[DFT (PBEsol)] CoCuO3 (R-3), (11-20) surface, 4.8 Å film (remark: doubtful): N(E) within ~0.2 eV of EF = 0.575 states/eV per atom, near-EF spin polarization = -40.50 %, largest on-site spin moment = 1.462 Bohr magnetons
[DFT (PBEsol)] MoNi2Si2 (P4/mbm), (100) surface, 10.1 Å film: N(E) within ~0.2 eV of EF = 0.636 states/eV per atom
[DFT (PBEsol)] (10-11)-oriented Cu2Hf surface (P6/mmm, no. 191), 20.1 Å film: N(E) within ~0.2 eV of EF = 0.575 states/eV per atom
[HSE06 hybrid DFT] AgBaSb, (100)-oriented slab, about 7 Å thick (on the ordered crystal's own axes), with Cu for the outermost Ag (remark: doubtful: the cells may be in different spin or electronic states, so their differences needn't come from the stated change): N(E) within ~0.2 eV of EF = 0.357 states/eV per atom
[r²SCAN+rVV10] HfNi2Te3 (C2/m), (001) surface, 21.3 Å film: N(E) within ~0.2 eV of EF = 0.788 states/eV per atom
[rev-vdW-DF2] (001)-oriented AuAsTe surface (P-1, no. 2), 12.1 Å film: N(E) within ~0.2 eV of EF = 0.399 states/eV per atom
[rVV10] Sn2TaTi3 (P-3m1, no. 164): N(E) within ~0.2 eV of EF = 0.774 states/eV per atom
[HISS] (110)-oriented AuPt5 surface (P4/mmm, no. 123), 9.9 Å film (remark: doubtful): N(E) within ~0.2 eV of EF = 0.847 states/eV per atom
[HSE06 hybrid DFT] (100)-oriented Ag8Y3 surface (C2/m, no. 12), 9.1 Å film: N(E) within ~0.2 eV of EF = 0.471 states/eV per atom
[HSE06 hybrid DFT] (10-10)-oriented β-dichromium nitride surface, 16.3 Å film: N(E) within ~0.2 eV of EF = 0.482 states/eV per atom
[r2SCAN meta-GGA] (110)-oriented GaRu4Ti5 surface (P4/mmm, no. 123), 8.7 Å film: N(E) within ~0.2 eV of EF = 0.690 states/eV per atom
[DFT (PBEsol)] (100)-oriented Tc2P3 surface (C2/m, no. 12), 20.4 Å film: N(E) within ~0.2 eV of EF = 0.366 states/eV per atom
[HISS] FeRuTi6, (100)-oriented slab, about 11 Å thick ({110} on the underlying tetragonal axes), with Mn for the outermost Fe: N(E) within ~0.2 eV of EF = 0.753 states/eV per atom
[r2SCAN meta-GGA] Mg4Pt2GaGe (P-6m2): N(E) within ~0.2 eV of EF = 0.148 states/eV per atom
[DFT (PBEsol)] Ti6Bi2N, (0001) film, about 14 Å thick (on the ordered crystal's own axes), with Sc for the outermost Bi: N(E) within ~0.2 eV of EF = 1.352 states/eV per atom, near-EF spin polarization = 4.74 %, largest on-site spin moment = 0.359 Bohr magnetons
[DFT (PBEsol)] (110)-oriented Pt8Ru surface (I4/mmm, no. 139), 17.6 Å film: N(E) within ~0.2 eV of EF = 1.776 states/eV per atom